First-principles data

At the PBEsol on HSE06 geometries level, a magnesium vacancy (V_Mg) in MgO (charge 0, spin 1, about D4h symmetry) (remark: HSE06, which gave the structure, may spread the hole too far) shows a total spin population on the Mg atoms of -0.02 electrons and a total spin population on the O atoms of 2.02 electrons.
At the r2SCAN level, an indium dopant on a cobalt site (In_Co) in cubic CoSi (P2_13) (remark: not checked against measurements; may not be converged with the cell's size) shows a formation energy relative to the most stable In site in the extreme Co-rich limit, where a native defect has zero formation energy of 3.76 eV, a formation energy relative to the most stable In site in the extreme Si-rich limit, where a native defect has zero formation energy of 0.40 eV and an E_f − E_f,min for In sites at mid-range chemical potentials of 2.08 eV.
According to r2SCAN + Boltzmann transport, Pmmn Cu3Al(100) with a flat, clean surface (primitive surface cell, with the a axis shorter than b) (remark: this method missed its lab check on pure metals) has a 1 − p, with p the Fuchs specularity parameter (0 for specular reflection) of 0.115, a direction-averaged (ρ − ρ_bulk)·d per surface of a thick film of 1.93 μΩ cm nm, a dρ/d(1/t) per surface in the thick-film limit, J ∥ [001] of 1.53 μΩ cm nm, a dρ/d(1/t) per surface in the thick-film limit, J ∥ [010] of 2.32 μΩ cm nm, a complement of the specularity parameter, 1 - p, before structural relaxation (0 for specular scattering) of 0.111 and a fully diffuse value of one surface's contribution to (ρ − ρ_0)d in a thick film of 16.73 μΩ cm nm.
According to LAK on r2SCAN+rVV10 geometries, phosphorus-doped 2H-MoSe2 (P63/mmc) at a doping concentration of 2.0×10²¹ cm⁻³ (6.25% of Se sites) (bulk layered crystal, periodic array of neutral dopants, at the undoped r2SCAN+rVV10 lattice, no spin-orbit coupling) (remark: the same calculation in HSE06 missed its lab check) has a theoretical carrier-induced bandgap shift at matched hole density (undoped host, uniform neutralising background) of 0.002 eV, an optical mass m_opt with the acceptors replaced by host atoms and jellium at the same hole count of 1.07 mₑ and an unscreened plasma energy E_p of the host crystal with the same hole density compensated by jellium instead of dopant ions of 1.61 eV.
According to HSE06, Ag adatom on a freestanding 2H-WSe2 monolayer (remark: such sites, shapes and spins missed their lab check) has a h_Ag above the outer atomic plane (q = 0) of 2.34 Å, a Bader (QTAIM) charge of the Ag atom, q = 0 of 0.12 e, an overall spin moment when the charge is -1 of 0.0 μ_B, a d_NN(Ag–Se), q = -1 of 2.96 Å, a h_Ag above the outer atomic plane (q = -1) of 2.33 Å and a Bader (QTAIM) charge of the Ag atom, q = -1 of -0.12 e.
According to r2SCAN, wz-GaN:Zn,Si with 16.7% Zn and 16.7% Si as percentages of all cation sites (stress-free, one quasi-random Ga32Zn8Si8N48 cell, single domain) (remark: not checked against measurements) has an elastic stiffness constant C11 of 353 GPa, an elastic stiffness constant C12 of 131 GPa, an elastic stiffness constant C13 of 98 GPa, an elastic stiffness constant C33 of 389 GPa and an elastic stiffness constant C44 of 96 GPa.
At the B3LYP-D4/C-PCM level, the second transition state in the aqueous oxidation of the Si-H bond of Si(SiH3)(PH2)(OH)-H (a cluster model of silicon with phosphorus) by peracetic acid (3 further explicit waters, etchant at 1 mol/L, multistep oxidation; at this point: H-O forms, Si-H breaks, O-O breaks and H transfer) shows a r(Si–H_leaving) of 1.558 Å and an imaginary frequency magnitude of 574 cm⁻¹.
At the PBE0-D3(BJ) level, the gas-phase reaction Ti(NEtMe)4 + NH3 → Ti(NH2)(NEtMe)3 + HNEtMe (remark: not checked against measurements) shows a reaction enthalpy at 298 K of 10.9 kJ/mol and a reaction entropy at 298 K and 1 bar of 40 J/(mol K).
According to r2SCAN+rVV10, OH adsorbed on dried amorphous SiO2, with strained, exposed Si and 1.4 free OH per nm² (coverage 0.69 per nm², intact) (remark: this method missed its lab check; one small patch, and a learned potential made the glass; the surface is metastable, as it has a lower form) has an adsorption energy E_ads (negative = exothermic) of -1.95 eV.
According to ωB97M-V//r2SCAN+rVV10, trimethylaluminium adsorbed on a full inhibitor layer of acetic acid (bound by AcOH + OH* → C2H3O2* + H2O; 5.4 per nm²), less one molecule per cell, on non-crystalline Al2O3 with 7.2 surface OH groups per square nanometer (1.11 nm² cell) (remark: not checked against measurements; one patch of a glass that a learned potential made; the reference layer relaxed to a lower form; the slab has a lower form) has an energy of molecular adsorption, with negative values meaning bound of -1.53 eV.
According to PBEsol ΔSCF on r2SCAN+rVV10 geometries, an F atom (in F3Si; bonded to Si; one of 2 alike) of reacted SiF4 (split into F3Si (on Al and N) and F (on Al)) on pristine AlN (10-10) facet (coverage 1.08 per nm²) (remark: its lab check passed, but had no case like this; other products may be lower) has a F 1s binding energy (referenced to the vacuum level of the adsorbate-free surface, calibrated to one measured line) of 692.06 eV.
At the rev-vdW-DF2 level, the reaction Ta(NH2)Cl5* → Ta(NH)Cl5* + H* on N-terminated ε-TaN(10-11) (remark: this method puts whole depositions too far uphill) shows a reaction energy at infinite separation of the adsorbed species of -1.96 eV.
At the RPBE level, an Ir adatom on Al(111) (remark: the same calculation in r2SCAN+rVV10 missed its lab check on barriers; the adatom is metastable, as it's lower once it enters or rearranges the surface) shows a lowest hopping diffusion barrier of 0.186 eV and an exchange-mechanism migration barrier of the adatom at the surface of 0.226 eV.
At the PBEsol + Boltzmann transport with a constant mean free path level, orthorhombic TiNiSi (Pnma) (r2SCAN structure, axes b < a < c) (remark: not checked against measurements) shows a transverse orbital magnetoresistance Δρ/ρ at Bλ = 100 T nm (averaged over three axes) of 3.9 %, a transverse orbital magnetoresistance Δρ/ρ at Bλ = 1000 T nm (averaged over three axes) of 110 %, an ordinary (orbital) longitudinal magnetoresistance averaged over three axes at a field–mean-free-path product of 100 T nm of 1.5 % and an ordinary (orbital) longitudinal magnetoresistance averaged over three axes at a field–mean-free-path product of 1000 T nm of 20 %.
According to LAK on r2SCAN geometries, an O atom (bonded to 4 In at 2.11 to 2.21 Å) in amorphous InGaZnO4 with a low mass density of 5.53 g cm⁻³ (defect-free, quenched sample 6) (remark: such values missed their lab check; a learned potential made the glass) has an electric quadrupole coupling constant C_Q of the O-17 nucleus of 0.97 MHz.
According to HSE06 (partly with r2SCAN force constants) + T-matrix and Boltzmann transport, a zirconium dopant on a boron site (Zr_B) in zinc-blende BP (F-43m) (charge +1, Zr relaxed off the site, no free-carrier scattering, 1e20 defects/cm³) (remark: the same calculation in r2SCAN missed its lab check on dopants that give free carriers; from a small supercell, whose images affect the defect strongly) has a lattice thermal conductivity κ_L at 300 K in the mass-only approximation for defect scattering of 166 W/(m K) and a lattice thermal conductivity κ_L at 300 K including only the force-constant perturbation of the defect of 195 W/(m K).